{"compound": "Zr3CoRu2", "space_group": "P4/mmm, no. 123", "method": "r2SCAN meta-GGA", "DOS at E_F [per eV per atom]": 0.45}